Computed values

interstitial H in amorphous In-Sn-Zn oxide (In:Sn:Zn = 1:1:1), 150-atom sample no. 2 by HSE06 (remark: a learned potential made the glass; the activation energy is too high, to judge by measurements on In-Ga-Zn oxides) -> migration energy for long-range transport measured from the global-minimum site, charge state +1 1.50 eV
a-In-Ga-Zn-O (In:Ga:Zn = 1:3:2) containing an H_i defect, sample #3, 168 atoms by HSE06 (relaxed in HSE06) (remark: a learned potential made the glass; the activation energy is too high, to judge by measurements) -> migration energy for long-range transport measured from the global-minimum site, charge state +1 1.60 eV